At the r2SCAN+rVV10 with HSE06 band edges level, KMgF$_{3}$(100) on BaSnO$_{3}$(100) shows a valence offset (film less substrate) of -3.55 eV and a conduction offset (film less substrate) of 3.66 eV.
According to r2SCAN+rVV10 with HSE06 band edges, La$_{2}$Pd$_{2}$O$_{5}$(100) on SrZnO$_{2}$(001) has a valence offset (film less substrate) of 0.865 eV and a conduction offset (film less substrate) of -0.129 eV.
At the r2SCAN+rVV10 with HSE06 band edges level, LaCuO$_{2}$(11$\bar{2}$0) on LiNbO$_{3}$(11$\bar{2}$0) shows a valence offset (film less substrate) of 2.60 eV and a conduction offset (film less substrate) of 1.38 eV.
At the r2SCAN+rVV10 with HSE06 band edges level, Pnma Sr3SiO(100) on F-43m ZnTe(110) shows a valence offset (film less substrate) of 0.974 eV and a conduction offset (film less substrate) of -0.377 eV.